First-principles data

compound & symmetry & method & volume [Å³ per atom] \\
\hline
Zr3Pd3Sb4 & #220 & r2SCAN & 20.9 \\